Computed values

Al2GaN4Sc in No. 119 / optB88-vdW / volume per atom: 9.8 Å³/atom
pyrochlore indium pyrosilicate, +2% isotropic strain within the (001) plane / revM06 / theoretical Eg^dir: 6.072 eV
Ni3Sb in No. 221 / PET-OMat-S (machine-learned potential) / bulk modulus K: 167 GPa
C4NbSiTa2 in No. 156 / LAK / density of electronic states g(E) within roughly 0.2 eV on either side of the Fermi level: 0.234 states/eV per atom
Sr2AlNbO6 in Fm-3m, +1.2% uniaxial strain along [111] / HSE06 hybrid DFT / volume per atom: 11.8 Å³/atom
Nb3Ta3Ti2 in No. 71 / DFT (PBEsol) / volume per atom: 17.3 Å³/atom
Co2NbSi4Ta in No. 115, lattice parameters set to TaNbCo2Al4 values / r2SCAN meta-GGA / density of electronic states g(E) within roughly 0.2 eV on either side of the Fermi level: 0.747 states/eV per atom
MoTe6V2 in No. 12, under uniaxial strain of -0.75% in the [100] direction / HSE06+D3(BJ) / theoretical band gap Eg: 0.00 eV